Calculated properties

We ran DFT (PBEsol) on GaAl (Pm) and found that its density of states within about 0.4 eV of the Fermi energy is 0.366 states/eV per atom.

When a 2D slab of Ge₂Sb₂Se₅ (P3̄m1) (2-layer) is calculated with DFT-LDA, the CBM depth below vacuum is 4.99 eV.

We ran DFT (PBEsol) on the (100) surface of HfVO4 (P21) (9.6 Å film) and found that its surface energy per unit area is 1.28 J/m^2.

When a (111) film of Mg3Cd (about 8 Å thick, with Hg for the outermost Cd) is calculated with DFT-LDA (remark: doubtful), the density of states within about 0.2 eV of the Fermi energy is 0.572 states/eV per atom.